With HSE06, we obtain for a Zn_Cu center in tetragonal zirconium copper gallium germanide (ZrCuGaGe) (space group #129) (1-in-8 replacement) a density of states within about 0.4 eV of the Fermi energy of 0.389 states/eV per atom. With PBEsol, we obtain for a (100) slab of tetragonal FrLiPo (space group #129) (7.7 Å slab) a calculated lowest direct bandgap of 1.306 eV. Calculations on a nanosheet of monoclinic NbS2Se2W (space group #12) (N = 2 layers) with optB88-vdW yield a calculated bandgap of 0.00 eV. With PBEsol, we obtain for a Sn_Bi center in double perovskite Bi2MnNiO6 (space group #14) (1-in-8 replacement) a calculated energy separation between the highest filled and lowest empty states of 0.000 eV. With HSE06, we obtain for β1-F6K2U a calculated bandgap of 3.49 eV. With LDA, we obtain for hexagonal At2Sn (space group #186) a directionally averaged hole effective mass (harmonic mean) of 0.457 m_0. Calculations on Si substituting for Ga in SrPtGa (space group P-6m2) (1 in 8) with r2SCAN yield a density of states within about 0.4 eV of the Fermi energy of 0.617 states/eV per atom. With HSE03, we obtain for Ni substituting for Mn in H2MnPCO6 (space group C2/m) (1 in 4) a calculated largest Eg near the Fermi energy of 3.960 eV, a calculated energy separation between the highest filled and lowest empty states of 3.960 eV, a net μ_spin per cell of 17 μ_B and a maximum local spin moment of 4.530 μ_B. Calculations on monoclinic As3Ba3In2P (space group #8) with SevenNet-0 (machine-learned potential) yield a Voigt–Reuss–Hill shear modulus of 9.21 GPa, a VRH Young's modulus of 24.45 GPa, a highest Gamma-point phonon wavenumber of the calculated cell of 224.0 cm-1, a Ba3In2As4–Ba3In2P4 mixing energy (C2/m endmembers as reference) of 12.32 meV atom⁻¹, a Poisson's ratio (Hill) of 0.328 and a polycrystalline longitudinal sound velocity of 2.628 km/s. With PET-OMat-S (machine-learned potential), we obtain for the (100) surface of Zr4N3 (space group I4/mmm) (6.8 Å film) a surface energy per unit area of 1.41 J/m^2. With PBEsol, we obtain for tetragonal hafnium tantalum nitride (HfTa2N) (space group #129) a density of states within about 0.2 eV of the Fermi energy of 0.641 states/eV per atom, a Voigt–Reuss–Hill shear modulus of 81.70 GPa, a VRH Young's modulus of 218.9 GPa, a C11 of 294.9 GPa, a C12 of 197.8 GPa and a C13 of 177.0 GPa. Calculations on a (10-10) slab of rhombohedral Pb4S2SeTe (space group #166) (5.0 Å slab) with r2SCAN+rVV10 yield a calculated lowest direct bandgap of 1.148 eV.